{"formula": "clean (100) face of TiN versus amorphous Si3N4 carrying 4.3 NH2 and 4.3 NH groups per square nanometer", "case": "initial uptake of MoF6 after the inhibitor butanethiol (100 Pa; a layer with a one-molecule gap in each cell wherever it stays), gas-phase precursor at a pressure of 10 Pa", "xc": "transition-state theory on optB88-vdW//r2SCAN+rVV10 (no better than guessing on published processes)", "remark": "r2SCAN+rVV10 missed its lab check on sticking probabilities; first steps on ideal surfaces, not a film's selectivity; one patch of a glass that a learned potential made; the limits are for a further step that takes 1 s or no time; the slab has a lower form; this approach missed its lab check on selectivity; uptake on TiN(100) is rough", "lower bound on log₁₀(r_TiN(100)/r_Si3N4) at 550 °C": 1.1, "log10 of the TiN(100)/Si3N4 uptake rate ratio, upper limit, at 550 °C": 2.1}